PdSnY2 [#11] by DFT-r2SCAN => ω_p 1.77 eV, square root of the mean-square Fermi velocity 3.59 ×10⁵ m/s, ρλ 63.0 ×10⁻¹⁶ Ω m², minimum plasma frequency 0.99 eV, maximum plasma energy ħω_p 2.12 eV, ρ_0λ along the best axis 45.9 ×10⁻¹⁶ Ω m²
Ca2Pt4Ge3Sb [P-4m2] by DFT-r2SCAN => ⟨V_Bader⟩(Ca) 13.9 Å³, ⟨V_Bader⟩(Pt) 24.7 Å³, ⟨V_Bader⟩(Ge) 16.6 Å³, ⟨V_Bader⟩(Sb) 21.2 Å³
Ag2BaS3SeV [#1] by DFT-r2SCAN => mean net atomic charge of Ag from Bader analysis 0.36 e, mean net atomic charge of Ba from Bader analysis 1.52 e, mean net atomic charge of V from Bader analysis 1.54 e, mean net atomic charge of Se from Bader analysis -0.88 e, mean net atomic charge of S from Bader analysis -0.97 e
C9H10BrNO [Cc] by r²SCAN+rVV10 => conduction-band density-of-states effective mass 4.2 m_e, electron effective density of states (Nc) at 300 K 2.2e+20 cm⁻³, energy separation to the next conduction band 0.27 eV, effective hole mass 6.5 m_e, m_dh* 14 m_e, effective valence band density of states (300 K) 1.4e+21 cm⁻³
Al3Ca2Ni [#194] by DFT-r2SCAN => interband part of Im ε(ω) at a photon energy of 3 eV 12, interband part of Im ε(ω) at a photon energy of 5 eV 5.7
Ga2I6Pb [#146] by r²SCAN+rVV10 => mean net atomic charge of Pb from Bader analysis 1.01 e, mean net atomic charge of Ga from Bader analysis 0.74 e, mean net atomic charge of I from Bader analysis -0.42 e
SiTe2Y3 [#15] by r²SCAN+rVV10 => interband part of Im ε(ω) at a photon energy of 0.5 eV 3.4, interband part of Im ε(ω) at a photon energy of 0.75 eV 2.7, interband part of Im ε(ω) at a photon energy of 1 eV 3.6, interband part of Im ε(ω) at a photon energy of 1.25 eV 3.3, interband part of Im ε(ω) at a photon energy of 1.5 eV 7.9, interband part of Im ε(ω) at a photon energy of 2 eV 7.3
Ag2UO2(PO4)2 [C2/m] by DFT-r2SCAN => conduction-band effective mass 4.50 m_e
CaGeO5Zr [#15] by DFT-r2SCAN => V_zz(Ca) 5.91 ×10²¹ V/m², η_Q(Ca) 0.63, magnitude of the Ca quadrupole coupling constant 5.83 MHz, highest pure quadrupole resonance frequency of calcium 1.20 MHz, V_zz(Zr) -13.5 ×10²¹ V/m², η_Q(Zr) 0.42
AgBrCl6Sb [#5] by r²SCAN+rVV10 => ΔE_f -0.7 eV per atom
NaTl3U2S6 [C2/m] by DFT-HSE06 => calculated band gap E_g 1.9 eV
Ni2ZnAs [P21/c] by DFT-r2SCAN => ⟨V_Bader⟩(Ni) 12.1 Å³, ⟨V_Bader⟩(Zn) 13.1 Å³, ⟨V_Bader⟩(As) 15.8 Å³